DFT results

r2SCAN predicts that Cl substituting for S (site 1 of 3) in Pt4S3Se5 (P3m1) (1 in 9) has a density of states within about 0.4 eV of the Fermi level of 0.240 states/eV per atom. r2SCAN gives a substitutional vanadium impurity at the Cr site in lanthanum chromium triantimonide (Pbcm, orthorhombic) (with 12.5% vanadium) a density of states within about 0.4 eV of the Fermi level of 0.458 states/eV per atom, a spin polarisation near the Fermi level of 16.65 %, a net spin moment of the cell of 20.5 μB and a largest spin moment on one atom of 3.100 μB.